Calculated properties

| Crystal | Symmetry | Method | Remark | Alloy formation enthalpy from the R-3m parent compounds La4MgIn3 and Sr4MgIn3 [meV atom⁻¹] |
|---|---|---|---|---|
| Sr2La2MgIn3 | R3m, rhombohedral | HSE06 | doubtful: it includes the strain energy of another functional's geometry | 23.96 |